Calculated properties

r2SCAN on HSE06 geometries predicts that a Mg_Ti-Al_Ti pair in rutile titanium dioxide (charge 0, spin 1/2, about C1 symmetry, nucleus: Ti with 6 O at 1.79 to 2.23 Å, 2.23 Å from the atom with the most spin) (remark: a lower, rearranged state exists) has a quadrupole coupling eQVzz/h of ⁴⁷Ti of -45.4 MHz and a net spin on the atom (in its Voronoi cell) of -0.006 electrons.